First-principles data

vdW-DF-cx run on TaMoN2 (space group P-3m1), Sn_Mo center (site 1 of 2), 1/8 substitution (remark: doubtful: it includes the strain energy of another functional's geometry) finished: substitution energy = 4.7 eV
GGA-PBEsol run on Ca3PI3 (space group I4132), Se substituting for I, 1 in 12 finished: substitution energy = 1.6 eV
GGA-PBEsol run on HfMo2 (space group Fd-3m), Ti_Mo center, 1/16 substitution finished: substitution energy = 0.0 eV
GGA-PBEsol run on 15R-SiC (space group R3m), P substituting for C (site 1 of 5), 1 in 20 (remark: doubtful) finished: substitution energy = 2.4 eV
DFT-LDA run on ZnSiN2 (zinc silicon nitride) (space group P3m1), Al_Si center, (0001) biaxial strain ε∥ = +1.2% (ordered-cell indexing), 1 of 9 sublattice sites (remark: doubtful: it includes the strain energy of another functional's geometry) finished: substitution energy = -0.9 eV
r²SCAN run on Zr3CN (space group R3c), S_C center, 1/6 substitution finished: substitution energy = -1.3 eV
GGA-PBEsol run on ordered AlP0.5Sb0.5 (space group R3m), Ge_Sb center, 1/7 substitution finished: substitution energy = 0.4 eV
DFT-LDA run on kesterite-type CZTS, Sb_Sn center, 1/4 substitution (remark: doubtful: it includes the strain energy of another functional's geometry) finished: substitution energy = 1.3 eV